DFT results

(100) monoclinic sodium azide surface (C2/m, #12), 11.8 Å film by DFT-PBEsol => E_surf 0.15 J/m^2
Ga4AlAs5 (I-4), (100) surface, 18.0 Å film by DFT-PBEsol => E_surf 1.00 J/m^2
(101) tetragonal PtSi₄ surface (P4/nbm, #125), 3.6 Å film by DFT-PBEsol (remark: doubtful: it includes the strain energy of another functional's geometry) => E_surf 0.98 J/m^2
(001) orthorhombic zirconium disilicide surface (Fddd, #70), 11.2 Å film by PET-OMAD-S (machine-learned potential) => E_surf 1.71 J/m^2
(112̄0) rhombohedral GaMgO₄Sc surface (R3m, #160), 8.2 Å film by DFT-PBE (remark: doubtful: it includes the strain energy of another functional's geometry) => E_surf 1.11 J/m^2
B20 NiSi (P213), (001) surface, 8.9 Å film by vdW-DF-C09 (remark: doubtful: it includes the strain energy of another functional's geometry) => E_surf 1.35 J/m^2
HgCd2S2Se (P3m1), (11-20) surface, 4.3 Å film by DFT (LDA) (remark: doubtful: it includes the strain energy of another functional's geometry) => E_surf 0.35 J/m^2
(100) orthorhombic Co₂Si₂TiV surface (Pmn2₁, #31), 3.6 Å film by PET-MAD-S 1.6 (machine-learned potential) => E_surf 2.74 J/m^2